DFT results

formula  functional  remark  log10 of the forward rate constant in s⁻¹ (200 °C)  log10 of the forward rate constant in s⁻¹ (300 °C)  log10 of the forward rate constant in s⁻¹ (400 °C)  log10 of the backward rate constant in s⁻¹ (300 °C, per site at unit coverages)
Mo(N(CH$_{3}$)$_{2}$)4(NH$_{3}$)(ads) → Mo(N(CH$_{3}$)$_{2}$)4(NH$_{2}$)(ads) + H(ads) on the Mo/N-terminated β-Mo$_{2}$N(001) surface  harmonic transition-state theory on optB88-vdW//rev-vdW-DF2  the same calculation in rev-vdW-DF2 missed its lab check on barriers; the barrier may be far too high, as the path may not begin at the reactant's lowest pose; only an estimate, as no saddle converged  9.2  9.8  10.3  -2.4